Formula  Space group  System  Theory  V/N [Å³ per atom]
TiZrBa2O6  #123  -1% biaxial strain in the (001) plane  SevenNet-0 (machine-learned potential)  14.1